DFT results

With r2SCAN+DMFT at 600 K with a fixed double counting, paramagnetic, with an assumed rate for phonons, we obtain for rhombohedral Ni6Ir7 in R-3m, No. 166 (remark: with mostly assumed scattering) a Seebeck coefficient S at T = 600 K from dynamical mean-field theory of -16.2 uV/K.